[a mean-field microkinetic model on rev-vdW-DF2 (worse than guessing on published processes)] thermal ALD of Ru on Ru(0001) from Ru(C6H6)(chd), then HCOOH, doses: 10 Pa for 2 s then 100 Pa for 10 s, with 5 s purges, chd: 1,3-cyclohexadiene (remark: this model missed its lab check; the model has no sink for the precursor's carbon, so any that stays limits growth; self-limited growth; growth that counts as self-limited may still rise with the dose): net number of Ru atoms deposited per unit area per cycle at 400 °C = 1.5 atoms/nm²
[a mean-field microkinetic model on RPBE//rev-vdW-DF2 (worse than guessing on published processes)] thermal ALD of RuSi on Ru/Si-terminated CsCl-type RuSi(110) from Ru(dmbd)(CO)3, then SiH3N(CH3)2, doses: 10 Pa for 2 s then 100 Pa for 10 s, with 5 s purges, dmbd: 2,3-dimethylbutadiene (remark: this model missed its lab check; growth from the precursor alone may be false; the model has no sink for the precursor's carbon, so any that stays limits growth; no growth of RuSi; that may be false, as this functional puts deposition too far uphill): net number of Ru atoms deposited per unit area per cycle at 300 °C = 0.00 atoms/nm², net number of Si atoms deposited per unit area per cycle at 300 °C = 0.00 atoms/nm², net number of Ru atoms deposited per unit area per cycle at 400 °C = 0.00 atoms/nm², net number of Si atoms deposited per unit area per cycle at 400 °C = 0.00 atoms/nm²